Computed values

## gas-phase reaction SiCl3OC(CH3)(CHC(CH3)(O)) → CH3C(O)CHCCH2 + SiCl3OH
transition-state theory on ωB97M(2)//PBE0-D3(BJ) with Lindemann falloff results
remark: the same calculation in ωB97M-V missed its lab check on main-group rates
log10 of the pressure-dependent rate constant in s⁻¹ at 300 °C and 100 Pa of N2: -13.5

## clean alpha-Al2O3 (0001), ordered monolayer of the phosphonic acid C12H24F3O3P (R-PO(OH)2 → RPO3H* + H*, R = 12,12,12-trifluorododecyl, H* on a surface anion)
rev-vdW-DF2 results
remark: this kind of calculation missed its lab check; at one density or more, includes a rearrangement of the surface; at one density or more, protons moved, so the layer isn't quite the equation's product
surface coverage that minimizes the energy per molecule (out of 2.56, 3.41 and 3.83): 2.56 molecules/nm²

## amorphous In-Ga mixed oxide with a molar In-to-Ga ratio of 3:1, O atom (bonded to 3 In and 1 Ga at 1.87 to 2.21 Å), defect-free, quenched sample 4
LAK on r2SCAN geometries results
remark: such values missed their lab check; a learned potential made the glass; the sign means little, as η is near 1
¹⁷O quadrupolar coupling constant C_Q: -2.58 MHz

## free pair of neutral rhodium and tellurium atoms, lowest electronic state found, head-on collision, by centre-of-mass energy
scalar-relativistic Hartree-Fock results
remark: not checked against measurements
distance of closest approach r_0 at E = 1 eV: 2.106 Å
distance of closest approach r_0 at E = 3 eV: 1.979 Å
distance of closest approach r_0 at E = 10 eV: 1.753 Å
distance of closest approach r_0 at E = 30 eV: 1.510 Å
distance of closest approach r_0 at E = 100 eV: 1.234 Å
distance of closest approach r_0 at E = 300 eV: 0.975 Å

## surface reaction CH3C(CH2)(CH3)NH2_ads → CH3C(CH2)CH3_ads + NH2_ads over Cu(111)
RPBE//rev-vdW-DF2 results
forward activation barrier from the adsorbed reactant: 1.01 eV

## a-InGaZnO4 model prepared by cooling at 270 K/ps, O atom (bonded to 2 In, 1 Ga and 1 Zn; 3.35 Å from the defect) at an O vacancy holding one H (charge +1; as H on metal; the missing O was bonded to 2 In, 1 Ga and 1 Zn; nearest metals Ga at 1.8 Å, In at 2.2 Å, In at 2.3 Å, Zn at 2.4 Å and In at 3.6 Å)
HSE06 on r2SCAN geometries results
remark: such values missed their lab check; a learned potential made the glass
¹⁷O quadrupolar coupling constant C_Q: 0.90 MHz

## gas-phase dissociative electron attachment e⁻ + Ru(allyl)Cl(CO)3 → Ru(allyl)Cl(CO)2⁻ + CO
B2GP-PLYP-D3(BJ)//ωB97X-D3(BJ) results
remark: not checked against measurements
thermochemical threshold at 0 K: -0.41 eV

## amorphous Ta2O5 surface bearing 4.7 OH groups per nm², reaction C4H10O3P* + H2 → BuPO3H2 + H* at a full inhibitor layer of butylphosphonic acid (bound by BuPO3H2 + OH* → PC4H10O3* + H2O; 4.7 per nm²), 1.27 nm² cell, gas at 10 Pa
transition-state theory on r2SCAN+rVV10 results
remark: this method missed its lab check on layers' densities and losses; one patch of a glass that a learned potential made; the loss may only thin the layer; the reference surface relaxed to a lower form; the slab has a lower form
log10 of the site-normalised net rate (s⁻¹) at 150 °C, parallel reactions not considered: -22.4
log10 of the site-normalised net rate (s⁻¹) at 250 °C, parallel reactions not considered: -16.0
log10 of the site-normalised net rate (s⁻¹) at 350 °C, parallel reactions not considered: -11.7
log10 of the site-normalised net rate (s⁻¹) at 450 °C, parallel reactions not considered: -8.6

## amorphous WO3 with 4.1 OH per nm² (a model of tungsten's native oxide), MoCl5 adsorbed, 1.46 nm² cell
HSE06-D3(BJ)//r2SCAN+rVV10 results
remark: not checked against measurements; one patch of a glass that a learned potential made
energy of molecular adsorption, with negative values meaning bound: -1.47 eV

## amorphous SiO2 slab bearing 4.1 OH per square nanometer of surface, band of the Si-O stretch of OH bonded to Si (mixed with the bend of OH bonded to Si; motion of the slab's own bonds; the higher in wavenumber of 2 such; one mode per cell) at the reacting site after the step O-H* + SiH3(NiPr2) → O-SiH3* + HNiPr2, 1.5 nm² cell
GGA-PBEsol results
remark: not checked against measurements; one small patch, and a learned potential made the glass; the product may have lower forms
IR intensity per cell with the field normal to the surface: 2.7 km/mol

## (CH3)3CNH2 adsorbed on N-terminated ε-TaN(10-11)
detailed balance with unit sticking on rev-vdW-DF2 results
remark: this method missed its lab check on binding energies
log10(k_des/s⁻¹) at 200 °C: -2.6
log10(k_des/s⁻¹) at 300 °C: 0.8
log10(k_des/s⁻¹) at 400 °C: 3.2

## amorphous Ga-Zn mixed oxide with a molar Ga-to-Zn ratio of 1:5, Zn atom (bonded to 4 O; 3.73 Å from the defect) at an O vacancy holding one H (charge +1; as H on metal; the missing O was bonded to 4 Zn; nearest metals Zn at 1.7 Å, Zn at 2.1 Å, Zn at 2.8 Å, Zn at 3.2 Å and Zn at 3.6 Å)
r²SCAN results
remark: such values missed their lab check; a learned potential made the glass; includes a lasting rearrangement of the glass
QCC C_Q for Zn-67: 21.2 MHz
EFG asymmetry parameter η: 0.61

## bare W(110) surface, C atom (bonded to H and 2 C, and to 2 W of the surface; one of 2 alike) of intact adsorbed pyrrole, coverage 0.88 per nm²
r2SCAN ΔSCF on r2SCAN+rVV10 geometries results
remark: its lab check passed, but had no case like this
C 1s BE (vs. E_F, one-point calibration to experiment): 284.31 eV

## amorphous In-Ga-Zn oxide (In:Ga:Zn = 1:1:2), O atom (bonded to 1 In, 1 Ga and 2 Zn; 2.61 Å from the defect) at an O vacancy holding one H (charge -1; as H on metal; the missing O was bonded to 1 In, 1 Ga and 2 Zn; nearest metals Zn at 2.1 Å, In at 2.3 Å, Zn at 2.3 Å, Ga at 2.5 Å and Ga at 3.4 Å)
LAK on r2SCAN geometries results
remark: such values missed their lab check; a learned potential made the glass; metals trap two of the electrons, and in HSE06 such forms are almost never as stable as charge +1; includes a lasting rearrangement of the glass
¹⁷O quadrupolar coupling constant C_Q: 2.29 MHz

## clean m-HfO2(-111) surface with an adsorbed Pd_3 cluster, unreacted with the surface
r2SCAN+rVV10 results
remark: this method missed its lab check
energy of the heaped or upright form less the flat-lying form: 0.41 eV

## hexagonal molybdenum disilicide, titanium interstitial defect (Ti_i)
HSE results
remark: a lower state may be missing; a further charge may be stable; a charge may not be stable; this method missed its lab check
highest stable charge q: 2 e
lowest thermodynamically stable charge state: 0.00 e